r²SCAN+rVV10 predicts that amorphous titanium niobium tantalum bismuth oxide (Nb/(Ti+Nb+Ta+Bi) = 0.26, Ta/(Ti+Nb+Ta+Bi) = 0.24, Bi/(Ti+Nb+Ta+Bi) = 0.2) (remark: a learned potential made the glass; this method failed its lab check; its conductivities tend to be low) has a κ_AF at 600 K of 0.839 W/m-K.
r²SCAN+rVV10 predicts that amorphous silicon zirconium phosphorus oxide (Zr/(Si+Zr+P) = 0.23, P/(Si+Zr+P) = 0.06) (remark: a learned potential made the glass; the cells have voids; this method failed its lab check; its conductivities tend to be low) has a κ_AF at 100 K of 0.397 W/m-K, a κ_AF at 150 K of 0.527 W/m-K, a κ_AF at 200 K of 0.614 W/m-K, a κ_AF at 250 K of 0.678 W/m-K, a κ_AF at 400 K of 0.793 W/m-K and a κ_AF at 500 K of 0.837 W/m-K.
r²SCAN+rVV10 predicts that a-Ge–Sb–Se (6 at.% Ge, 45 at.% Sb and 49 at.% Se) (remark: a learned potential made the glass; this method failed its lab check; its conductivities tend to be low) has a κ_AF at 100 K of 0.145 W/m-K, a κ_AF at 150 K of 0.153 W/m-K, a κ_AF at 200 K of 0.156 W/m-K, a κ_AF at 250 K of 0.158 W/m-K, a κ_AF at 400 K of 0.159 W/m-K and a κ_AF at 500 K of 0.160 W/m-K.
r²SCAN+rVV10 predicts that a-Sb–Se–S (32 at.% Sb, 63 at.% Se and 5 at.% S) (remark: a learned potential made the glass; this method failed its lab check; its conductivities tend to be low) has a κ_AF at 100 K of 0.152 W/m-K, a κ_AF at 150 K of 0.161 W/m-K, a κ_AF at 200 K of 0.165 W/m-K, a κ_AF at 250 K of 0.167 W/m-K, a κ_AF at 400 K of 0.169 W/m-K and a κ_AF at 500 K of 0.169 W/m-K.
r²SCAN+rVV10 gives amorphous zirconium lanthanum oxide (La/(Zr+La) = 0.08) (remark: a learned potential made the glass; this method failed its lab check; its conductivities tend to be low) a κ_AF at 600 K of 1.16 W/m-K.
r²SCAN+rVV10 predicts that a-HfZrON (18.4 at.% Hf, 16.3 at.% Zr, 56.8 at.% O and 8.5 at.% N) (remark: a learned potential made the glass; this method failed its lab check; its conductivities tend to be low) has a κ_AF at 600 K of 1.06 W/m-K.
r²SCAN+rVV10 predicts that a-Sb–Se–S (40 at.% Sb, 55 at.% Se and 5 at.% S) (remark: a learned potential made the glass; this method failed its lab check; its conductivities tend to be low) has a κ_AF at 600 K of 0.189 W/m-K.
r²SCAN+rVV10 gives a-SiMgON (26.1 at.% Si, 17.4 at.% Mg, 30.5 at.% O and 26 at.% N) (remark: a learned potential made the glass; this method failed its lab check; its conductivities tend to be low) a κ_AF at 100 K of 0.496 W/m-K, a κ_AF at 150 K of 0.756 W/m-K, a κ_AF at 200 K of 0.943 W/m-K, a κ_AF at 250 K of 1.08 W/m-K, a κ_AF at 400 K of 1.31 W/m-K and a κ_AF at 500 K of 1.39 W/m-K.
r²SCAN+rVV10 predicts that amorphous niobium tantalum titanium oxide (Ta/(Nb+Ta+Ti) = 0.18, Ti/(Nb+Ta+Ti) = 0.13) (remark: a learned potential made the glass; the cells have voids; this method failed its lab check; its conductivities tend to be low) has a κ_AF at 100 K of 0.392 W/m-K, a κ_AF at 150 K of 0.533 W/m-K, a κ_AF at 200 K of 0.631 W/m-K, a κ_AF at 250 K of 0.702 W/m-K, a κ_AF at 400 K of 0.820 W/m-K and a κ_AF at 500 K of 0.859 W/m-K.
r²SCAN+rVV10 gives amorphous Hf52Si26La22 oxide (remark: a learned potential made the glass; this method failed its lab check; its conductivities tend to be low) a κ_AF at 600 K of 0.792 W/m-K.
r²SCAN+rVV10 predicts that a-As–Te (45 at.% As and 55 at.% Te) (remark: a learned potential made the glass; this method failed its lab check; its conductivities tend to be low) has a κ_AF at 600 K of 0.142 W/m-K.
r²SCAN+rVV10 predicts that a-Si:H (29 at.% H, density 2.056 g/cm³) (remark: a learned potential made the glass; this method failed its lab check; its conductivities tend to be low) has a κ_AF at 600 K of 0.598 W/m-K.